Simulation summary

r2SCAN run on ZnBeSe2 (Pna21) finished: powder d = 6.67 pm/V, largest d with pump and harmonic polarised alike = 14.2 pm/V, Miller ratio = 0.055 pm/V
r2SCAN run on RbOH (Cmc21, No. 36) finished: powder d = 0.68 pm/V, largest d with pump and harmonic polarised alike = 1.07 pm/V, Miller ratio = 0.213 pm/V